DFT results

formula; space group; system; method; remark; result
HCHO* dissociation to CH2* and O* on the PhEt-covered Mo(110) surface (1.7 PhEt/nm²); -; 1.75 nm² cell, PhEt: ethylbenzene; rev-vdW-DF2; "this method missed its lab check on clean surfaces' barriers; the search may have missed a lower arrangement of the layer"; "activation barrier from the adsorbed reactant 0.44 eV; reverse activation barrier from the separately adsorbed products 2.05 eV"
amorphous In-Ga oxide (In:Ga = 1:2); -; In atom (bonded to 6 O at 2.11 to 2.28 Å), defect-free, quenched sample 6; r²SCAN with semicore states; "such values missed their lab check, which had only other elements; a learned potential made the glass"; quadrupole coupling C_Q of ¹¹⁵In 197 MHz
the aqueous cleavage of the Sc-N bond of Sc(OH)2(H2O)-NHSc(OH)2(H2O) (a cluster model of ScN) by HCl; -; 3 further explicit waters, etchant at 1 mol/L, its parts already together, a path on which the metal first binds the new group; PBE0-D3(BJ)/SMD//B3LYP-D4; "this method missed its lab check; includes the metal's uptake of water; the metal may hold too few waters; forms with a further bridge, which can be much lower, were left out"; "Gibbs energy of the second transition state relative to the separated reactants (Sc-N breaks and H transfer, 25 °C) -43.9 kJ/mol; Gibbs energy of the product complex relative to the separated reactants (25 °C) -162.5 kJ/mol"
NiSi2; Fm-3m; Hf on Si's site, rich limits set by the pure elements or spontaneous vacancies, ignoring other compounds; PBEsol on r²SCAN geometries; not checked against measurements; "solution energy (Ni-rich, Hf from bulk Hf) -0.36 eV; solution energy (Si-rich, Hf from bulk Hf) 0.32 eV"